Computed values

Crystal & Space group & Method & Formation enthalpy [eV atom⁻¹] \\
\hline
Be₄ZnS₅ & C2, No. 5 & hybrid DFT (HSE06) & -1.13 \\
Rb2KO(NO2) & I4cm & DFT (r2SCAN) & -1.04 \\
CsIO₂F₂ & Pca2₁, No. 29 & r2SCAN+rVV10 & -1.60 \\
KTlCl4 & I41/a & r2SCAN+rVV10 & -1.42 \\